| Formula | Space group | Method | Volume [Å³ per atom] |
|---|---|---|---|
| Ga2Rh2Y | P4/nmm | r²SCAN | 17.7 |
| NiCd2F6 | P42/mnm | r2SCAN+U | 13.8 |
| Al6RhFe5 | Cmmm | r²SCAN | 12.7 |
| RuPbLi2Cl8 | P-1 | r2SCAN+rVV10 | 23.6 |
| Hf3CS3 | P21/m | r²SCAN | 17.7 |
| BaSrSe2O8 | R-3 | r²SCAN | 15.8 |
| MnTiSnO6 | P42nm | r2SCAN+U | 10.6 |
| Pr5Ge3C | P63/mcm | r²SCAN | 26.3 |
| NiSc2As | Amm2 | r²SCAN | 17.6 |
| PuCoCsSe3 | Cmcm | r2SCAN+rVV10 | 29.7 |
| AuBa4Si22 | Ama2 | r²SCAN | 20.8 |
| Pt7HfCa2As3 | I-4m2 | r²SCAN | 18.4 |
| Au3Rb7O2 | I4/mmm | r²SCAN | 35.4 |
| BaMg2RhGa | P4/mmm | r²SCAN | 25.0 |
| Ni11YSi | C2/m | r²SCAN | 11.8 |
| Na3ScSb2S6 | C2/m | r²SCAN | 21.9 |
| MnVZr2Ge2 | P-4m2 | r²SCAN | 17.2 |
| Pd2YCaP2 | P-3m1 | r²SCAN | 19.3 |
| Au2Gd5Sb | I4/mcm | r²SCAN | 27.3 |
| C8H20BiCuI5N | P-1 | r2SCAN+rVV10 | 13.6 |
| Sn2Au6Sr3Si | P-3m1 | r²SCAN | 25.7 |
| WTiCaBa3O9 | P63mc | r²SCAN | 15.0 |
| Ga2BaPo4 | I422 | r2SCAN+rVV10 | 37.1 |
| HfMoAl | Amm2 | r²SCAN | 17.5 |
| Sc5Zr4 | I4/mmm | r²SCAN | 24.2 |
| NaRaTiNbO6 | F-43m | r²SCAN | 12.8 |
| Sr2Ca6RhAg | Fm-3m | r²SCAN | 39.0 |
| ZnSc2As | Amm2 | r²SCAN | 19.0 |
| Li13In3 | Fd-3m | r²SCAN | 18.3 |
| Sn5In2 | R-3m | r²SCAN | 27.0 |
| Cr3CN | Cmcm | r²SCAN | 9.5 |
| C11H22N2S4 | P21 | r2SCAN+rVV10 | 9.6 |